According to r²SCAN, tetragonal Ag3 Al4 Ga1 Sr2 [P-4m2] has a states at the Fermi level per eV per atom of its element (Sr 4d) of 0.53, a states at the Fermi level per eV per atom of its element (Ag 4d) of 0.069, a states at the Fermi level per eV per atom of its element (Ga 4s) of 0.046, a states at the Fermi level per eV per atom of its element (Ga 4p) of 0.28 and a states at the Fermi level per eV per atom of its element (Al 3p) of 0.53.
At the r²SCAN level, orthorhombic Al1 Ir2 Mg2 Ni1 Zr3 [Amm2] shows an elastic constant (C11) of 144 GPa, an elastic constant (C12) of 117 GPa, an elastic constant (C13) of 123 GPa, an elastic constant (C22) of 202 GPa, an elastic constant (C23) of 88.0 GPa and an elastic constant (C33) of 174 GPa.
According to r2SCAN+rVV10, KNdSiS4 [P21] has an electrons per atom (filled shells, K 3p) of 6.0, a band centre from the valence band top (filled shells, K 3p) of -12.67 eV, an electrons per atom (filled shells, Nd 5d) of 1.7, an electrons per atom (filled shells, Si 3p) of 2.2, an electrons per atom (filled shells, S 3p) of 4.8 and a band centre from the valence band top (filled shells, S 3p) of -1.78 eV.
At the r2SCAN+U level, orthorhombic F6 Rb1 Sr1 V1 [Imma] shows a formation energy of -3.54 eV/atom.
At the r2SCAN+rVV10 level, NaLi4I5 [I4/mmm] shows a calculated least direct gap of 4.92 eV and a calculated band gap with spin-orbit coupling of 4.58 eV.
According to r2SCAN+U, orthorhombic Co1 O5 Rh1 Sr2 [Cmc21] has a mean Bader basin volume (Sr) of 15.4 Å³, a mean Bader basin volume (Co) of 9.1 Å³, a mean Bader basin volume (Rh) of 12.6 Å³ and a mean Bader basin volume (O) of 12.6 Å³.
At the r²SCAN level, monoclinic Ag2 Cr2 Ge1 S6 [C2/m] shows a mean Bader basin volume (Ag) of 26.8 Å³, a mean Bader basin volume (Cr) of 9.5 Å³, a mean Bader basin volume (Ge) of 10.5 Å³ and a mean Bader basin volume (S) of 24.1 Å³.
According to r²SCAN, La5Ge3 [I4/mcm] has a formation energy of -0.81 eV/atom.
According to r2SCAN+rVV10, rhombohedral Ag1 Cr1 Te2 [R3m] has a sizes of spin moments (with spin-orbit coupling, Cr) of 3.19 μB.
At the r²SCAN level, cubic Nb1 Ta2 W1 [Fm-3m] shows a formation energy of -0.05 eV/atom.
At the r2SCAN+rVV10 level, La4YS7 [Cm] shows a field gradient Vzz (Y) of -1.44 ×10²¹ V/m² and a field gradient's asymmetry (Y) of 0.86.
At the r2SCAN+U level, monoclinic Cr1 Ni1 O8 P2 [P21/m] shows a nearest neighbours (P–O) of 1.49 Å, a nearest neighbours (Cr–O) of 1.83 Å and a nearest neighbours (Ni–O) of 1.95 Å.
According to r2SCAN+rVV10, monoclinic Cl8 Sn2 U1 [C2/m] has a hole density of states mass of 12 m_e, an effective density of valence states at 300 K of 9.8e+20 per cm³ and a distance to the next valence band of its spin of 0.08 eV.
According to r²SCAN, HfTi4Ta3N8 [R-3m] has a reflectance (450 nm) of 71 %, a reflectance (550 nm) of 87 %, a reflectance (633 nm) of 91 % and a reflectance (650 nm) of 91 %.
At the r²SCAN level, hexagonal Au1 Er1 Sn1 [P63mc] shows a field gradient Vzz (Sn) of 9.38 ×10²¹ V/m² and a field gradient's asymmetry (Sn) of 0.00.
According to r2SCAN+U, La2CoSnO6 [P21/c] has a net magnetic moment of 0.00 μB/atom.
At the r2SCAN+rVV10 level, Cs2Rb2CdSb2 [R-3m] shows a field gradient Vzz (Cs) of 0.55 ×10²¹ V/m², a field gradient's asymmetry (Cs) of 0.00, a quadrupole coupling size (Cs) of 0.045 MHz, a highest NQR line (Cs) of 0.010 MHz, a field gradient Vzz (Rb) of 5.85 ×10²¹ V/m² and a field gradient's asymmetry (Rb) of 0.00.
According to r²SCAN, La2Pt4P3 [I-4m2] has a permittivity at 633 nm (ε1) of 5.2 and a permittivity at 633 nm (ε2) of 15.
According to r²SCAN, hexagonal Mg1 Pd1 Sr1 [P-62m] has a volume of 24.9 Å³/atom.
According to r2SCAN shifted to the HSE06 gap, Cu2HgSiSe4 [I-42m] has a refractive index at 589 nm (across c) of 3.31 and a refractive index at 589 nm (along c) of 3.25.
According to r²SCAN, rhombohedral Ag1 Nb1 O3 [R-3] has an energy above hull of 11 meV/atom, a cohesive energy of 5.65 eV/atom and a density of 6.12 g/cm³. Experiment gives Ag1 Nb1 O3 (perovskite type) a density of 6.782 g/cm³ (X-ray cell volume).
According to r²SCAN, orthorhombic Cu1 H4 K3 [Pmmn] has a formation energy of -0.23 eV/atom.
According to r2SCAN+U, orthorhombic Co1 Fe1 Li1 O4 [Imma] has a distance to the next valence band of its spin of 0.00 eV.
According to r²SCAN, MgCoIn [Pmmm] has a states at the Fermi level per eV per atom of its element (Co 3d) of 0.21, a states at the Fermi level per eV per atom of its element (In 5s) of 0.001 and a states at the Fermi level per eV per atom of its element (In 5p) of 0.037.